First-principles data

When CdSe (P63mc) is measured, the bulk modulus is 53 GPa. According to LDA, wurtzite CdSe (P6₃mc, no. 186) has a B0 of 61 GPa.
According to PBE+D4, Lu4Sb3P (Pm-3m) has a B0 of 73 GPa.